We ran r2SCAN on NaPaO3 (Pnma) and found that its theoretical density is 6.93 g/cm³, its decomposition energy (negative if stable) is 10 meV per atom and its E_coh is 6.48 eV/atom.